Simulation summary

1. ordered Ge₀.₇₅Si₀.₂₅ [Cm], neutral Si_Ge defect (site 8 of 9), supercell size: 36 atoms: r2SCAN calculated largest gap near EF 0.621 eV, calculated gap between the highest occupied and lowest unoccupied levels 0.621 eV